First-principles data

Calculations on CrAl6 [Cmcm] with r2SCAN yield a maximum integrated spin magnetization within an atomic sphere of 1.67 μ_B.
With r2SCAN, we obtain for tetragonal Ti₂MoCo [P4/mmm] a maximum integrated spin magnetization within an atomic sphere of 1.25 μ_B.
With r2SCAN, we obtain for VPd5Pt4 [C2/m] a maximum integrated spin magnetization within an atomic sphere of 1.17 μ_B.
With r2SCAN, we obtain for tetragonal ScZrTi₂Bi₂ [I4mm] a maximum integrated spin magnetization within an atomic sphere of 0.87 μ_B and a stabilization energy of the best altermagnetic state over the best competing magnetic state of -70 meV per magnetic atom.
With r2SCAN, we obtain for Sr2AuRhO6 [C2/m] a maximum integrated spin magnetization within an atomic sphere of 0.84 μ_B.
Calculations on tetragonal MnCu₈ [I4/mmm] with r2SCAN yield a maximum integrated spin magnetization within an atomic sphere of 3.91 μ_B.
Calculations on tetragonal CeFeSi [P4/nmm] with r2SCAN yield a maximum integrated spin magnetization within an atomic sphere of 1.48 μ_B.
With r2SCAN, we obtain for tetragonal BaFe₂Si₂ [I4/mmm] a maximum integrated spin magnetization within an atomic sphere of 2.19 μ_B.
With r2SCAN+rVV10, we obtain for tetragonal Cs₂SrEuSb₂ [P4̄m2] a maximum integrated spin magnetization within an atomic sphere of 6.95 μ_B.
With r2SCAN, we obtain for tetragonal Ti₂NiCu [P4/mmm] a maximum integrated spin magnetization within an atomic sphere of 0.50 μ_B.
With r2SCAN, we obtain for cubic CePt₄Ge₁₂ [Im3̄] a maximum integrated spin magnetization within an atomic sphere of 0.98 μ_B.
Calculations on cubic Fe₂Al₃Si [Fd3̄m] with r2SCAN yield a maximum integrated spin magnetization within an atomic sphere of 1.27 μ_B and a stabilization energy of the best altermagnetic state over the best competing magnetic state of -25 meV per magnetic atom.
Calculations on trigonal AcScIrO₆ [P312] with r2SCAN yield a maximum integrated spin magnetization within an atomic sphere of 1.17 μ_B.
Calculations on monoclinic Ba₃SrRu₂O₉ [C2/c] with r2SCAN yield a maximum integrated spin magnetization within an atomic sphere of 1.43 μ_B and a stabilization energy of the best altermagnetic state over the best competing magnetic state of -16 meV per magnetic atom.
With r2SCAN+U+rVV10, we obtain for monoclinic BiFe₂Cl₈ [C2/m] a maximum integrated spin magnetization within an atomic sphere of 3.65 μ_B.
With r2SCAN, we obtain for orthorhombic NpIrSn [Amm2] a maximum integrated spin magnetization within an atomic sphere of 3.61 μ_B.
With r2SCAN, we obtain for tetragonal ScNiRh₄In₂ [P4/mmm] a maximum integrated spin magnetization within an atomic sphere of 1.13 μ_B.
Calculations on monoclinic VMo₂Cr₆ [C2/m] with r2SCAN yield a maximum integrated spin magnetization within an atomic sphere of 2.35 μ_B.
With r2SCAN, we obtain for hexagonal CmHSe [P6̄m2] a maximum integrated spin magnetization within an atomic sphere of 6.30 μ_B.
Calculations on monoclinic Cs₂Rh₂NpS₆ [C2/m] with r2SCAN+rVV10 yield a maximum integrated spin magnetization within an atomic sphere of 2.88 μ_B.
Calculations on beta-triniobium octabromide with r2SCAN+rVV10 yield a maximum integrated spin magnetization within an atomic sphere of 0.17 μ_B.
With r2SCAN+U, we obtain for triclinic K₄CoMo₄O₁₅ [P1̄] a maximum integrated spin magnetization within an atomic sphere of 2.62 μ_B.
Calculations on hexagonal Mn₄GeC₂As [P6̄m2] with r2SCAN yield a maximum integrated spin magnetization within an atomic sphere of 2.25 μ_B, an average spin splitting in the highest 1 eV of occupied states of 0.023 eV, a splitting between spin-up and spin-down bands averaged over the bottom 1 eV of empty states of 0.021 eV, a maximum current spin polarization of 0.0 % and a stabilization energy of the best altermagnetic state over the best competing magnetic state of 4.0 meV per magnetic atom.
Calculations on tetragonal Rb₂ReBr₂Cl₄ [I4/mmm] with r2SCAN+rVV10 yield a maximum integrated spin magnetization within an atomic sphere of 1.82 μ_B.